Simulation summary

* In2GaP2Sb (space group Cm), (010) surface, 8.4 Å film: r2SCAN+SOC (remark: doubtful: it includes the strain energy of another functional's geometry) γ_surf 0.55 J m⁻²